Calculated properties

Compound	System	Functional	Remark	Result
hydroxylated m-ZrO2(-111) at a bridging OH coverage of 4.5 nm⁻²	O atom (in C4H10O3P; bonded to P; accepting an H bond from O) of reacted BuPO3H2 (split into C4H10O3P (on Zr) and H (on O)), adsorption density 0.75 nm⁻²	HSE06 ΔSCF on r²SCAN+rVV10 geometries	not checked against measurements; other products may be lower	core-level O 1s binding-energy shift (relative to O bonded to P in gaseous BuPO3H2) -1.09 eV
In-Ga-O in the amorphous phase (In:Ga at. ratio 2:1)	O atom (of a hydroxyl; neighbours In at 2.17 Å (which has 6 O), In at 2.21 Å (6 O), In at 2.34 Å (6 O); H at 1.007 Å; 1.01 Å from the defect) at interstitial H (charge -1; as a hydroxyl; nearest metals In at 2.4 Å, In at 2.6 Å, In at 2.7 Å, In at 2.8 Å and Ga at 3.1 Å)	HSE06 ΔSCF on r²SCAN geometries	a learned potential made the glass; metals trap two of the electrons, and in HSE06 such forms are almost never as stable as charge +1; without the cell's charged background, about 0.2 eV higher per unit of positive charge	core-level O 1s binding-energy shift (relative to its element's mean in the defect-free film) 1.31 eV
amorphous Al2O3 on amorphous InGaZn4O7	O atom (bonded to 3 Al at 1.77 to 1.92 Å; 5.0 Å into the amorphous Al2O3 from the interface) in a stack	PBEsol ΔSCF on HSE06 geometries	atoms' shifts narrowly missed their lab check; one small model of the interface; includes this model's interface dipole	core-level O 1s binding-energy shift (relative to the mean line inside the amorphous InGaZn4O7) 0.16 eV; initial-state part of the O 1s shift (relative to the mean line inside the amorphous InGaZn4O7) -1.24 eV; final-state (screening) part of the O 1s shift (relative to the mean line inside the amorphous InGaZn4O7) 1.40 eV
In-Zn-O in the amorphous phase (In:Zn at. ratio 1:1)	O atom (neighbours Zn at 1.87 Å (which has 4 O), Zn at 2.01 Å (5 O), In at 2.18 Å (6 O), In at 2.18 Å (6 O)), no defects, quench #3	LAK ΔSCF on r²SCAN geometries	not checked against measurements; a learned potential made the glass	core-level O 1s binding-energy shift (relative to its element's mean in the defect-free film) 0.50 eV
amorphous 1:1:2 indium-gallium-zinc oxide	O atom (neighbours Zn at 1.88 Å (which has 4 O), Zn at 1.94 Å (4 O), Zn at 2.00 Å (4 O); 1.52 Å from the defect) at an O vacancy holding one H (charge -1; as H on metal; the missing O was bonded to 1 Ga and 2 Zn; nearest metals Zn at 1.6 Å, Zn at 1.9 Å, Ga at 2.0 Å, Zn at 2.9 Å and Ga at 3.3 Å)	HSE06 ΔSCF on r²SCAN geometries	not checked against measurements; a learned potential made the glass; it may ionize in a larger cell; metals trap two of the electrons, and in HSE06 such forms are almost never as stable as charge +1; without the cell's charged background, about 0.2 eV higher per unit of positive charge	core-level O 1s binding-energy shift (relative to its element's mean in the defect-free film) -1.46 eV
HfO2/nitrided-SiO2 gate stack on Si(001)	O atom (bonded to 3 Hf at 2.03 to 2.06 Å; 4.8 Å into the amorphous HfO2 from the SiO2/HfO2 interface nearest the channel's lower face) in a stack	r²SCAN ΔSCF on HSE06 geometries	atoms' shifts narrowly missed their lab check; one small model of the interface; includes this model's interface dipole	core-level O 1s binding-energy shift (relative to the mean line inside the amorphous SiO2 on the channel's upper face) -1.63 eV
SiO2 on Si(111) (model 2)	O atom (bonded to 2 Si at 1.62 Å with an angle of 144°; 5.5 Å into the amorphous SiO2 from the interface) in a stack	HSE06 ΔSCF	atoms' shifts narrowly missed their lab check; one small model of the interface	core-level O 1s binding-energy shift (relative to the mean line inside the amorphous SiO2) 0.08 eV
a-HfO2/a-SiO2 stack (model 2)	O atom (bonded to 4 Hf at 2.11 to 2.39 Å; 2.6 Å into the amorphous HfO2 from the interface) in a stack	HSE06 ΔSCF	atoms' shifts narrowly missed their lab check; one small model of the interface	core-level O 1s binding-energy shift (relative to the mean line inside the amorphous HfO2) 0.09 eV
0.25 ML O(fcc)/Ir(111)-(2×2)	O atom (in OH; bonded to H, and to Ir of the surface) of reacted acetic acid (split into C2H3O (on Ir and O) and OH (on Ir)), adsorption density 0.98 nm⁻²	r²SCAN ΔSCF on r²SCAN+rVV10 geometries	not checked against measurements; other products may be lower	core-level O 1s binding-energy shift (relative to O bonded to H and C in gaseous AcOH, after adding the adsorbate-free surface's work function) -4.89 eV; initial-state part of the O 1s shift (relative to O bonded to H and C in gaseous AcOH, after adding the adsorbate-free surface's work function) -0.52 eV; final-state (screening) part of the O 1s shift (relative to O bonded to H and C in gaseous AcOH, after adding the adsorbate-free surface's work function) -4.37 eV
In-Ga-O in the amorphous phase (In:Ga at. ratio 1:2)	O atom (of those within 4 Å) whose 1s level changes most at an O vacancy (charge 0)	HSE06 ΔSCF on r²SCAN geometries	not checked against measurements; a learned potential made the glass; some sites include a lasting rearrangement of the glass	core-level O 1s binding-energy shift (relative to its element's mean in the defect-free film, mean over 9 sites) -0.21 eV; core-level O 1s binding-energy shift (relative to its element's mean in the defect-free film, lowest of 9 sites) -1.12 eV; core-level O 1s binding-energy shift (relative to its element's mean in the defect-free film, highest of 9 sites) 0.59 eV; scatter (1σ) of the core-level O 1s binding-energy shift (over 9 sites) 0.48 eV; core-level O 1s binding-energy shift (relative to its element's mean in the defect-free film, mean over the 3 sites where it's bonded to 2 In and 1 Ga) -0.61 eV; core-level O 1s binding-energy shift (relative to its element's mean in the defect-free film, mean over the 3 sites where it's bonded to 1 In and 2 Ga) -0.17 eV
amorphous HfO2 between W(110) electrodes	O atom (bonded to 2 Hf at 2.03 to 2.16 Å and 2 W at 2.17 Å; 1.6 Å into the amorphous HfO2 from the electrode's outer plane) in a stack	PBEsol ΔSCF on r²SCAN geometries	atoms' shifts narrowly missed their lab check; one small model of the interface; the stack has a lower, rebuilt form; the shift's zero is unsure by a few tenths of an eV	core-level O 1s binding-energy shift (relative to the mean line 3 to 5.5 Å from the metal in the amorphous HfO2) 0.28 eV; initial-state part of the O 1s shift (relative to the mean line 3 to 5.5 Å from the metal in the amorphous HfO2) 0.79 eV; final-state (screening) part of the O 1s shift (relative to the mean line 3 to 5.5 Å from the metal in the amorphous HfO2) -0.51 eV
α-cristobalite SiO2(101) with 4.9 Q³ silanols/nm²	O atom (in C3H7O2Si; bonded to C; accepting 2 H bonds from O) of the adsorbed product of the step O-SiMe2(NMe2)* + HCOOH → O-SiMe2(O2CH)* + HNMe2 (earlier: SiMe2(NMe2)2 binds at O-H and loses NMe2 as HNMe2), adsorption density 0.61 nm⁻²	r²SCAN ΔSCF on r²SCAN+rVV10 geometries	not checked against measurements; the product may have lower forms	core-level O 1s binding-energy shift (relative to O bonded to C in gaseous HCOOH) -0.03 eV; initial-state part of the O 1s shift (relative to O bonded to C in gaseous HCOOH) 1.25 eV; final-state (screening) part of the O 1s shift (relative to O bonded to C in gaseous HCOOH) -1.28 eV